DFT results

* stishovite (silica): DFT (PBE) electron effective mass m* 0.43 mₑ [measured: SiO2 (amorphous): electron mass = 0.5 m_e (film, tunnelling effective mass, thermally grown thin oxide, Fowler-Nordheim tunnelling)]
* In2MoO6 (space group P42/mnm): DFT (PBE) electron effective mass m* 0.57 mₑ
* SrPbZrTiO6 (space group Pmm2): PBE+U (remark: doubtful) electron effective mass m* 0.82 mₑ
* AgLi3H8N4 (space group I-4), +1.5% biaxial strain in the (001) plane: AM05 electron effective mass m* 0.50 mₑ
* matlockite-type SrFBr (space group P4/nmm), +5.4% shear strain between [001] and [110]: r2SCAN meta-GGA electron effective mass m* 0.52 mₑ
* HfSiC2 (space group R3m): RPBE (remark: doubtful) electron effective mass m* 0.60 mₑ
* In3AlPAs3 (space group R3m): PBE+D3(BJ) electron effective mass m* 0.04 mₑ
* GeSi2 (space group Imma), at 1.5 GPa: DFT (PBEsol) (remark: doubtful) electron effective mass m* 0.33 mₑ
* cesium lead triiodide (CsPbI3) (space group Pm-3m), under 2 GPa pressure: DFT (PBE) electron effective mass m* 0.14 mₑ
* GaAl2N3 (space group P3m1): DFT (PBE) electron effective mass m* 0.26 mₑ
* Na3Li3As2 (space group P3m1): revPBE electron effective mass m* 0.11 mₑ
* ScBiO2Se (space group I4mm): DFT (PBEsol) electron effective mass m* 0.33 mₑ